HSE06 predicts that InGa$_{2}$P$_{3}$ [I$\bar{4}$m2] ((001) in-plane biaxial strain of -1.5%) has a calculated smallest direct gap of 2.182 eV.